Calculated properties

Q: What does GGA-PBEsol give for polar orthorhombic (Pca21) ZrO2 with Y on 6.25% of the cation sites and compensating vacancies on 1.56% of the O sites ((111) film at -1% biaxial strain, one quasi-random Zr30Y2O63 cell, uniform polarization reversal through the tetragonal structure) (remark: the same calculation in r2SCAN+rVV10 missed its lab check; real films switch at far lower fields)?
A: The E$_c$,int from the path's maximum slope, forward direction is 6.9 MV/cm and the intrinsic coercive field from the maximum slope of the switching path, backward is 5.8 MV/cm.

Q: What does r2SCAN+rVV10 give for La-doped wurtzite Al$_{0.67}$Sc$_{0.33}$N with La on 8.33% of cation sites ((0001) film at -1% biaxial strain, one quasi-random Al28Sc16La4N48 cell, uniform polarization reversal through the layered hexagonal structure) (remark: this method missed its lab check; real films switch at far lower fields)?
A: The E$_c$,int from the path's maximum slope, forward direction is 33.8 MV/cm and the intrinsic coercive field from the maximum slope of the switching path, backward is 31.0 MV/cm.

Task: estimate the GGA-PBEsol result for (Zn, Si)-codoped w-AlN with Zn on 12.5% and Si on 12.5% of cation sites (stress-free, one quasi-random Al36Zn6Si6N48 cell, uniform polarization reversal through the layered hexagonal structure) (remark: the same calculation in r2SCAN+rVV10 missed its lab check; real films switch at far lower fields).
Answer: E$_c$,int from the path's maximum slope, forward direction 32.5 MV/cm and intrinsic coercive field from the maximum slope of the switching path, backward 32.3 MV/cm

Q: What does r2SCAN+rVV10 give for the polar Pca2₁ phase of HfO$_2$ with 6.25 cat.% Al and F on 3.12% of anion sites (stress-free, one quasi-random Hf30Al2O62F2 cell, uniform polarization reversal through the tetragonal structure) (remark: this method missed its lab check; the tetragonal structure is distorted; real films switch at far lower fields)?
A: The E$_c$,int from the path's maximum slope, forward direction is 15.6 MV/cm and the intrinsic coercive field from the maximum slope of the switching path, backward is 20.1 MV/cm.

Q: What does r²SCAN give for o-ZrO$_2$ (Pca2₁, polar) ((111) film at -2% biaxial strain, uniform polarization reversal with the polar and spacer layers swapping roles) (remark: the same calculation in r2SCAN+rVV10 missed its lab check; real films switch at far lower fields)?
A: The E$_c$,int from the path's maximum slope, forward direction is 8.1 MV/cm and the intrinsic coercive field from the maximum slope of the switching path, backward is 8.1 MV/cm.

Q: What does r2SCAN+rVV10 give for Ti-substituted Pca2₁ ZrO$_2$, 6.25% of cation sites ((111) film at +1% biaxial strain, one quasi-random Zr30Ti2O64 cell, uniform polarization reversal with oxygen crossing the cation planes, through Pbcm) (remark: this method missed its lab check; real films switch at far lower fields)?
A: The E$_c$,int from the path's maximum slope, forward direction is 12.8 MV/cm and the intrinsic coercive field from the maximum slope of the switching path, backward is 13.5 MV/cm.

Task: estimate the r2SCAN+rVV10 result for polar orthorhombic ZrO$_2$ (space group Pca2_1) with compensating V_O on 1.56% of O sites and La on 6.25% of cation sites, the dopants filling adjacent cation planes normal to the b axis in turn (stress-free, Zr30La2O63 cell, uniform polarization reversal through the tetragonal structure) (remark: this method missed its lab check; real films switch at far lower fields).
Answer: E$_c$,int from the path's maximum slope, forward direction 16.3 MV/cm and intrinsic coercive field from the maximum slope of the switching path, backward 10.3 MV/cm

Q: What does r²SCAN give for La-doped wurtzite AlN with La on 16.7% of cation sites ((0001) film at 0% biaxial strain, one quasi-random Al40La8N48 cell, uniform polarization reversal through the layered hexagonal structure) (remark: the same calculation in r2SCAN+rVV10 missed its lab check; real films switch at far lower fields)?
A: The E$_c$,int from the path's maximum slope, forward direction is 41.4 MV/cm and the intrinsic coercive field from the maximum slope of the switching path, backward is 40.9 MV/cm.

Q: What does r²SCAN give for polar orthorhombic (Pca21) ZrO2 with Al on 6.25% of the cation sites and compensating vacancies on 1.56% of the O sites ((111) film at 0% biaxial strain, one quasi-random Zr30Al2O63 cell, uniform polarization reversal with oxygen crossing the cation planes, through Pbcm) (remark: the same calculation in r2SCAN+rVV10 missed its lab check; real films switch at far lower fields)?
A: The E$_c$,int from the path's maximum slope, forward direction is 16.6 MV/cm and the intrinsic coercive field from the maximum slope of the switching path, backward is 14.1 MV/cm.

Q: What does LDA give for polar orthorhombic (Pca21) ZrO2 with Te on 6.25% of the cation sites (stress-free, one quasi-random Zr30Te2O64 cell, uniform polarization reversal through the tetragonal structure) (remark: the same calculation in r2SCAN+rVV10 missed its lab check; real films switch at far lower fields)?
A: The E$_c$,int from the path's maximum slope, forward direction is 15.9 MV/cm and the intrinsic coercive field from the maximum slope of the switching path, backward is 15.9 MV/cm.

Task: estimate the r2SCAN+rVV10 result for polar orthorhombic (Pca21) ZrO2 with Ce on 9.38% of the cation sites (stress-free, one quasi-random Zr29Ce3O64 cell, uniform polarization reversal with oxygen crossing the cation planes, through Pbcm) (remark: this method missed its lab check; real films switch at far lower fields).
Answer: E$_c$,int from the path's maximum slope, forward direction 13.1 MV/cm and intrinsic coercive field from the maximum slope of the switching path, backward 13.0 MV/cm

Task: estimate the LDA result for Ce-substituted Pca2₁ HfO$_2$, 6.25% of cation sites ((111) film at +1% biaxial strain, one quasi-random Hf30Ce2O64 cell, uniform polarization reversal with oxygen crossing the cation planes, through Pbcm) (remark: the same calculation in r2SCAN+rVV10 missed its lab check; real films switch at far lower fields).
Answer: E$_c$,int from the path's maximum slope, forward direction 18.9 MV/cm and intrinsic coercive field from the maximum slope of the switching path, backward 19.3 MV/cm